First-principles data

We ran HSE06 hybrid DFT on Lu₃SbO₇ in Cmcm, orthorhombic and found that its theoretical band gap is 4.58 eV.
When SnCr₂TeO₈ in Cmmm, orthorhombic is calculated with HSE06 hybrid DFT, the theoretical band gap is 3.02 eV.
We ran HSE06 hybrid DFT on Bi₂Sr₅Te₂S₆ in P3̄m1, trigonal and found that its theoretical band gap is 1.60 eV.
We ran HSE06 hybrid DFT on Ag2In2TeSe3 in C2 and found that its theoretical band gap is 0.93 eV.